Calculated properties

anatase (TiO2), (001) in-plane biaxial strain of +2% by DFT-PBEsol (remark: doubtful) → static dielectric constant κ 84.7 [lab value: unstrained TiO2 (anatase, I41/amd): static permittivity = 31 (average over directions)]